DFT results

Task: estimate the LAK on r2SCAN geometries result for a Ga atom (bonded to 4 O; 3.96 Å from the defect) at an O vacancy (charge 0; the missing O was bonded to 2 Ga; nearest metals Ga at 1.7 Å, Ga at 1.7 Å, Zn at 2.7 Å, Ga at 2.9 Å and Zn at 3.1 Å) in amorphous In-Ga-Zn oxide (In:Ga:Zn = 1:4:1) (remark: such values missed their lab check; a learned potential made the glass).
Answer: ⁷¹Ga quadrupolar coupling constant C_Q 8.6 MHz

Task: estimate the HSE06 on r2SCAN geometries result for a Ga atom (bonded to 4 O; 2.96 Å from the defect) at an O vacancy holding one H (charge +1; as H on metal; the missing O was bonded to 3 Ga; nearest metals Ga at 1.7 Å, Ga at 2.1 Å, Ga at 3.0 Å, Ga at 3.0 Å and Zn at 3.1 Å) in amorphous Ga-Zn-O with Ga:Zn = 2:1 (remark: such values missed their lab check; a learned potential made the glass).
Answer: ⁷¹Ga quadrupolar coupling constant C_Q 27.3 MHz

Q: What does LAK on r2SCAN geometries give for a Ga atom (bonded to 4 O; to 5 O without the defect; 3.64 Å from the defect) at interstitial H (charge -1; as H on metal; nearest metals Ga at 1.6 Å, Ga at 2.5 Å, Ga at 3.0 Å, Ga at 3.2 Å and Ga at 3.3 Å) in amorphous-phase Ga2O3 (remark: such values missed their lab check; a learned potential made the glass; usually not the lowest form at this charge; includes a lasting rearrangement of the glass; the sign means little, as η is near 1)?
A: The ⁷¹Ga quadrupolar coupling constant C_Q is 8.9 MHz.

Task: estimate the LAK on r2SCAN geometries result for a Ga atom (bonded to 5 O at 1.85 to 2.29 Å) in amorphous In-Ga-O with In:Ga = 2:1 (defect-free, quenched sample 4) (remark: such values missed their lab check; a learned potential made the glass).
Answer: ⁷¹Ga quadrupolar coupling constant C_Q 19.9 MHz

Task: estimate the DFT (r2SCAN) result for a Ga atom (bonded to 5 O; 3.20 Å from the defect) at an O vacancy holding one H (charge -1; as H on metal; the missing O was bonded to 1 In and 2 Ga; nearest metals Ga at 1.6 Å, In at 1.7 Å, Ga at 2.1 Å, Ga at 3.2 Å and Ga at 3.8 Å) in amorphous In-Ga oxide (In:Ga = 1:2) (remark: such values missed their lab check; a learned potential made the glass; metals trap two of the electrons, and in HSE06 such forms are almost never as stable as charge +1).
Answer: ⁷¹Ga quadrupolar coupling constant C_Q 16.3 MHz and electric-field-gradient (EFG) asymmetry η 0.73

Q: What does r2SCAN with semicore states give for a Ga atom (bonded to 4 O at 1.82 to 1.85 Å) (the higher in coupling of 2 such) in a-In–Ga–Zn–O with cation ratio In:Ga:Zn = 1:2:1 (defect-free, quenched sample 6) (remark: such values missed their lab check; a learned potential made the glass)?
A: The ⁷¹Ga quadrupolar coupling constant C_Q is 19.9 MHz.

Q: What does DFT (r2SCAN) give for a Ga atom (with a share of the trapped electrons; neighbours O at 1.86, 1.92, 2.01 and 2.35 Å; nearest metal In at 2.76 Å; 3.54 Å from the defect) at an O vacancy holding one H (charge -1; as H on metal; the missing O was bonded to 2 In, 1 Ga and 1 Zn; nearest metals In at 2.1 Å, Zn at 2.1 Å, Ga at 2.3 Å, In at 2.9 Å and Ga at 3.4 Å) in amorphous In-Ga-Zn oxide (In:Ga:Zn = 2:3:1) (remark: such values missed their lab check; a learned potential made the glass; it may ionize in a larger cell; metals trap two of the electrons, and in HSE06 such forms are almost never as stable as charge +1)?
A: The ⁷¹Ga quadrupolar coupling constant C_Q is -9.4 MHz and the electric-field-gradient (EFG) asymmetry η is 0.58.

Task: estimate the LAK on r2SCAN geometries result for a Ga atom (bonded to 4 O; 3.13 Å from the defect) at an O vacancy (charge +2; the missing O was bonded to 1 In and 1 Ga; nearest metals In at 2.3 Å, Zn at 2.9 Å, Ga at 3.1 Å, In at 3.2 Å and In at 3.3 Å) in amorphous InGaZnO4 (cooled at 3 K/ps) (remark: such values missed their lab check; a learned potential made the glass; includes a lasting rearrangement of the glass).
Answer: ⁷¹Ga quadrupolar coupling constant C_Q 21.7 MHz